Simulation summary

Q: What does transition-state theory on r2SCAN+rVV10 give for the reaction HfCp(NMe2)3 → C11H22HfN3* + H* (by C-H scission; HfCp(NMe2)3 = (cyclopentadienyl)tris(dimethylamido)hafnium) at a full inhibitor layer of benzenethiol (bound by PhSH → C6H5S* + ½ H2; 2.0 per nm²), less one molecule per cell, on clean (110) surface of tungsten (cell footprint 1.48 nm², gas pressure set to 10 Pa) (remark: not checked against measurements; with estimated vibrations)?
A: The Arrhenius activation energy of the reaction from the adsorbed state (250 °C) is 0.66 eV, the log10 of the prefactor of the reaction from the adsorbed state in s⁻¹ (250 °C) is 13.1, the log10 of the rate constant of the reaction from the adsorbed state in s⁻¹ (250 °C) is 6.7, the log10 of the reverse rate constant in s⁻¹ (250 °C) is -0.5 and the log10 of the reaction probability per collision (250 °C) is 0.0.